Formula, Symmetry, Method, Remark, Result
Hg1 S1 Te1 Zn1, #156, DFT (PBEsol), -, V/N 26.6 Å³ per atom
Rb2CuCoF6, C2/m, PBE+U, -, V/N 15.2 Å³ per atom
Al1 B1 N2, #8, DFT (PBEsol), -, a-axis lattice constant 11.27 Å; lattice parameter b 2.667 Å; unit-cell parameter c 4.900 Å; volumetric mass density 3.161 g/cm^3; mean NN distance 1.587 Å; cell angle beta (conventional cell) 110.1 deg
Mo2 S6 W1, #8, GFN1-xTB (tight binding), doubtful: it relaxed to a cell whose proportions differ from the given one's by over 8%, V/N 17.3 Å³ per atom